Calculated properties

compound, space group, case, functional, result
orthorhombic ordered Sn0.25Si0.25Ge0.5, "Pmm2, orthorhombic", -, LDA, mean atomic volume 24.2 Å3/atom
wurtzite MgTe, -, -1.5% biaxial strain in the (0001) plane, optB88-vdW, effective mass of electrons 0.18 m_e
rhombohedral HAsTe3, "R-3, rhombohedral", at 2 GPa, PBE+D3(BJ), volumetric strain -3.285 %
rhombohedral MoSTe, "R3m, rhombohedral", -, LDA, mean atomic volume 20.0 Å3/atom